| compound | symmetry | system | theory | remark | result |
|---|---|---|---|---|---|
| Au3P11 | Cm | holes | HSE06 + spin-orbit coupling | - | Seebeck coefficient at 900 K and a carrier concentration of 1e+18 cm⁻³ 498 μV K⁻¹; Seebeck coefficient at 900 K and a carrier concentration of 1e+19 cm⁻³ 311 μV K⁻¹; Seebeck coefficient at 900 K and a carrier concentration of 1e+20 cm⁻³ 143 μV K⁻¹ |
| MgCdSeS | P3m1, trigonal | hole-type charge carriers | HSE06 + spin-orbit coupling | - | Seebeck coefficient at 900 K and a carrier concentration of 1e+18 cm⁻³ 647 μV K⁻¹; Seebeck coefficient at 900 K and a carrier concentration of 1e+19 cm⁻³ 449 μV K⁻¹; Seebeck coefficient at 900 K and a carrier concentration of 1e+20 cm⁻³ 259 μV K⁻¹; Seebeck coefficient at 900 K and a carrier concentration of 1e+21 cm⁻³ 116 μV K⁻¹ |
| Ag₃PTe₄ | Pmn2₁, orthorhombic | hole-type charge carriers | HSE06 + spin-orbit coupling | - | Seebeck coefficient at 900 K and a carrier concentration of 1e+18 cm⁻³ 137 μV K⁻¹; Seebeck coefficient at 900 K and a carrier concentration of 1e+19 cm⁻³ 327 μV K⁻¹; Seebeck coefficient at 900 K and a carrier concentration of 1e+20 cm⁻³ 189 μV K⁻¹; Seebeck coefficient at 900 K and a carrier concentration of 1e+21 cm⁻³ 97 μV K⁻¹ |
| Al₂SnO(BO₃)₂ | R32, rhombohedral | electrons in the conduction band | r²SCAN + spin-orbit coupling | - | Seebeck coefficient at 900 K and a carrier concentration of 1e+18 cm⁻³ -789 μV K⁻¹; Seebeck coefficient at 900 K and a carrier concentration of 1e+19 cm⁻³ -590 μV K⁻¹; Seebeck coefficient at 900 K and a carrier concentration of 1e+20 cm⁻³ -392 μV K⁻¹; Seebeck coefficient at 900 K and a carrier concentration of 1e+21 cm⁻³ -192 μV K⁻¹ |
| CaMg₂SbAs | P3m1, trigonal | hole-type charge carriers | HSE06 + spin-orbit coupling | - | Seebeck coefficient at 900 K and a carrier concentration of 1e+18 cm⁻³ 590 μV K⁻¹; Seebeck coefficient at 900 K and a carrier concentration of 1e+19 cm⁻³ 395 μV K⁻¹; Seebeck coefficient at 900 K and a carrier concentration of 1e+20 cm⁻³ 210 μV K⁻¹; Seebeck coefficient at 900 K and a carrier concentration of 1e+21 cm⁻³ 77 μV K⁻¹ |
| KLiO | Cmce, orthorhombic | hole-type charge carriers | r²SCAN + spin-orbit coupling | - | Seebeck coefficient at 900 K and a carrier concentration of 1e+18 cm⁻³ 886 μV K⁻¹; Seebeck coefficient at 900 K and a carrier concentration of 1e+19 cm⁻³ 687 μV K⁻¹; Seebeck coefficient at 900 K and a carrier concentration of 1e+20 cm⁻³ 489 μV K⁻¹; Seebeck coefficient at 900 K and a carrier concentration of 1e+21 cm⁻³ 289 μV K⁻¹ |
| AlB2-type MgB₂ | P6/mmm, hexagonal | hole-type charge carriers | r²SCAN + spin-orbit coupling | The undoped crystal's own electrons and holes change the coefficient by 10 μV/K or more up to 10²¹ per cm³ at 300 K, up to 10²¹ at 600 K and up to 10²¹ at 900 K, and the second set's often at heavier doping and lower temperature too. Those values hang on the overlap, and on giving electrons and holes the same relaxation time. r2SCAN can close a real gap. HSE06 gives these bands no gap | Seebeck coefficient at 900 K and a carrier concentration of 1e+18 cm⁻³ 8 μV K⁻¹; Seebeck coefficient at 900 K and a carrier concentration of 1e+19 cm⁻³ 8 μV K⁻¹; Seebeck coefficient at 900 K and a carrier concentration of 1e+20 cm⁻³ 8 μV K⁻¹; Seebeck coefficient at 900 K and a carrier concentration of 1e+21 cm⁻³ 8 μV K⁻¹ |
| La2ZnO4 | C2/m | electrons | HSE06 + spin-orbit coupling | - | Seebeck coefficient at 900 K and a carrier concentration of 1e+18 cm⁻³ -557 μV K⁻¹; Seebeck coefficient at 900 K and a carrier concentration of 1e+19 cm⁻³ -360 μV K⁻¹; Seebeck coefficient at 900 K and a carrier concentration of 1e+20 cm⁻³ -174 μV K⁻¹ |
| BaAu₂F₁₂ | P4̄m2, tetragonal | electrons in the conduction band | HSE06 + spin-orbit coupling | - | Seebeck coefficient at 900 K and a carrier concentration of 1e+18 cm⁻³ -767 μV K⁻¹; Seebeck coefficient at 900 K and a carrier concentration of 1e+19 cm⁻³ -568 μV K⁻¹; Seebeck coefficient at 900 K and a carrier concentration of 1e+20 cm⁻³ -370 μV K⁻¹; Seebeck coefficient at 900 K and a carrier concentration of 1e+21 cm⁻³ -176 μV K⁻¹ |
| Bi₂Mg₄O₉ | P3̄c1, trigonal | electrons in the conduction band | HSE06 + spin-orbit coupling | - | Seebeck coefficient at 900 K and a carrier concentration of 1e+18 cm⁻³ -509 μV K⁻¹; Seebeck coefficient at 900 K and a carrier concentration of 1e+19 cm⁻³ -313 μV K⁻¹; Seebeck coefficient at 900 K and a carrier concentration of 1e+20 cm⁻³ -138 μV K⁻¹ |
| Na₂AuBi | Cmcm, orthorhombic | hole-type charge carriers | r²SCAN + spin-orbit coupling | The undoped crystal's own electrons and holes change the coefficient by 10 μV/K or more up to 10¹⁸ per cm³ at 300 K, up to 10¹⁹ at 600 K and up to 10²⁰ at 900 K, and the second set's often at heavier doping and lower temperature too. Those values hang on the gap, and on giving electrons and holes the same relaxation time. r2SCAN usually makes a gap too narrow. HSE06 gives these bands a gap of 0.39 eV | Seebeck coefficient at 900 K and a carrier concentration of 1e+18 cm⁻³ 7 μV K⁻¹; Seebeck coefficient at 900 K and a carrier concentration of 1e+19 cm⁻³ 71 μV K⁻¹; Seebeck coefficient at 900 K and a carrier concentration of 1e+20 cm⁻³ 219 μV K⁻¹; Seebeck coefficient at 900 K and a carrier concentration of 1e+21 cm⁻³ 95 μV K⁻¹ |
| SrAs₂O₆ | P3̄1m, trigonal | hole-type charge carriers | r²SCAN + spin-orbit coupling | The holes are so heavy that they may hop rather than move in bands, which the calculation assumes | Seebeck coefficient at 900 K and a carrier concentration of 1e+18 cm⁻³ 917 μV K⁻¹; Seebeck coefficient at 900 K and a carrier concentration of 1e+19 cm⁻³ 718 μV K⁻¹; Seebeck coefficient at 900 K and a carrier concentration of 1e+20 cm⁻³ 520 μV K⁻¹; Seebeck coefficient at 900 K and a carrier concentration of 1e+21 cm⁻³ 322 μV K⁻¹ |